With ωB97X-D3(BJ), we obtain for the formation of Nb(N(CH3)2)(CH3)3Cl and SiH3Cl from Nb(CH3)3Cl2 and SiH3N(CH3)2 by gas-phase ligand exchange a Nb-N distance (new bond in the first product) of 1.91 Å, a Nb-N Mayer bond order (new bond in the first product) of 1.11, a Hirshfeld charge on the Nb in the first product of 0.79 e, a Si-Cl distance (new bond in the second product) of 2.05 Å, a Si-Cl Mayer bond order (new bond in the second product) of 1.13 and a Hirshfeld charge on the Si in the second product of 0.34 e.